Simulation summary

formula & space group & case & method & remark & result \\
\hline
TMS-functionalized α-cristobalite SiO2(101) with 2.4 O-TMS and 2.4 OH per nm² & - & C atom (in C7H6O; bonded to H and 2 C; one of 5 alike) of reacted benzaldehyde (turned into C8H9O (with CH3 from the slab, on Si)), coverage 0.61 × 10¹⁴ cm⁻² & r2SCAN on r2SCAN+rVV10 geometries & one of several forms of this termination; other products may be lower & ground-state q_Bader(C) -0.20 e; Bader charge on C in the core-hole state, including the charge of the hole -1.25 e; ΔN_Bader of the adsorbate (core-hole state minus ground state, overestimates charge transfer) 0.15; initial-state ΔBE(C 1s) range across like atoms (max − min) 0.21 eV \\
clean (110) surface of molybdenum & - & C atom (bonded to 3 H and C; one of 3 alike) of intact adsorbed AlEt3, coverage 0.89 × 10¹⁴ cm⁻² & r2SCAN on r2SCAN+rVV10 geometries & at best metastable, as a reacted form is lower & ground-state q_Bader(C) 0.00 e; Bader charge on C in the core-hole state, including the charge of the hole -1.10 e; ΔN_Bader of the adsorbate (core-hole state minus ground state, overestimates charge transfer) 0.57 \\
(2×2)-O/Ru(0001) (0.25 ML, hcp hollow) & - & C atom (bonded to H and 2 C) of intact adsorbed acetylacetone (enol), coverage 0.99 × 10¹⁴ cm⁻² & r2SCAN on r2SCAN+rVV10 geometries & - & ground-state q_Bader(C) 0.14 e; Bader charge on C in the core-hole state, including the charge of the hole -1.29 e; ΔN_Bader of the adsorbate (core-hole state minus ground state, overestimates charge transfer) 0.75 \\
hydroxylated α-Al2O3(0001), with 15.3 bridging OH per nm² & - & C atom (in C2H6Al; bonded to 3 H and Al; one of 2 alike) of the adsorbed product of the step O-H* + AlMe3 → O-AlMe2* + CH4, coverage 0.73 per nm² & r2SCAN on r2SCAN+rVV10 geometries & the product may have lower forms & ground-state q_Bader(C) -0.68 e; Bader charge on C in the core-hole state, including the charge of the hole -1.33 e; ΔN_Bader of the adsorbate (core-hole state minus ground state, overestimates charge transfer) 0.09; initial-state ΔBE(C 1s) range across like atoms (max − min) 0.17 eV \\
monoclinic zirconium dioxide & - & C–C defect pair (C_O–C_O), charge +2, on the O site with 3 Zr at 2.05 to 2.16 Å, atom: C with 1 C at 1.25 Å and 3 Zr at 2.38 to 2.72 Å, part of the defect & DFT-r2SCAN & - & C Bader charge q (ground state) -0.50 e \\
bare Si(100), with buckled dimers (p(2×2)) & - & C atom (bonded to H and 2 C; one of 2 alike) of intact adsorbed benzotriazole, coverage 0.85 per nm² & r2SCAN on r2SCAN+rVV10 geometries & - & ground-state q_Bader(C) 0.07 e; initial-state ΔBE(C 1s) range across like atoms (max − min) 0.21 eV \\
clean (111) surface of rhodium & - & C atom (in C2H5Zn; bonded to 3 H and C) of reacted ZnEt2 (split into C2H5Zn (on Rh) and C2H5 (on Rh)), coverage 1.01 × 10¹⁴ cm⁻² & r2SCAN on r2SCAN+rVV10 geometries & other products may be lower & ground-state q_Bader(C) 0.02 e \\
4H-silicon carbide & P6_3mc, #186 & C–P defect pair (C_i–P_C), 4H structure, charge state +1, at the carbon site coordinated by 4 silicon atoms at 1.89 Å & DFT-r2SCAN & - & net Bader charge of one carbon atom located 2.7 Å from the centre of the defect -2.71 e; net Bader charge of one carbon atom located 2.8 Å from the centre of the defect -2.74 e; net Bader charge of one carbon atom located 2.9 Å from the centre of the defect -2.75 e; net Bader charge of one carbon atom located 3.1 Å from the centre of the defect -2.73 e; net Bader charge of one silicon atom located 3.1 Å from the centre of the defect 2.62 e; net Bader charge of one carbon atom located 3.2 Å from the centre of the defect -2.73 e \\
bare RuAl(110) & - & C atom (in CO; bonded to O, and to Ru of the surface) of reacted W(CO)6 (split into C4O4W (on Al and Ru) and 2 × CO (on Ru)), coverage 1.00 per nm² & r2SCAN on r2SCAN+rVV10 geometries & other products may be lower & ground-state q_Bader(C) 0.89 e; Bader charge on C in the core-hole state, including the charge of the hole 0.24 e; ΔN_Bader of the adsorbate (core-hole state minus ground state, overestimates charge transfer) 1.10 \\
bare TiN (100) substrate & - & C atom (bonded to 2 H, C and Ru; one of 2 alike) of intact adsorbed tricarbonyl(2,3-dimethylbutadiene)ruthenium, coverage 0.86 × 10¹⁴ cm⁻² & r2SCAN on r2SCAN+rVV10 geometries & - & ground-state q_Bader(C) -0.16 e \\
(0001) face of beta-Si3N4 bearing 6.0 NH2 and 6.0 NH species per square nanometre & - & C atom (bonded to H and 2 C) of intact adsorbed hexafluoroacetylacetone (enol), coverage 0.67 × 10¹⁴ cm⁻² & r2SCAN on r2SCAN+rVV10 geometries & at best metastable, as a reacted form is lower & ground-state q_Bader(C) -0.06 e; Bader charge on C in the core-hole state, including the charge of the hole -1.22 e; ΔN_Bader of the adsorbate (core-hole state minus ground state, overestimates charge transfer) 0.18 \\
hydroxylated (-111) face of monoclinic-phase HfO2 bearing 2.3 terminal and 2.3 bridging OH groups per square nanometer & - & C atom (in C11H13Hf; bonded to 3 H and Hf) of the adsorbed product of the step O-H* + HfCp2Me2 → O-Hf(C5H5)2Me* + CH4, coverage 0.76 × 10¹⁴ cm⁻² & r2SCAN on r2SCAN+rVV10 geometries & the product may have lower forms & ground-state q_Bader(C) -0.45 e; Bader charge on C in the core-hole state, including the charge of the hole -1.25 e; ΔN_Bader of the adsorbate (core-hole state minus ground state, overestimates charge transfer) 0.15 \\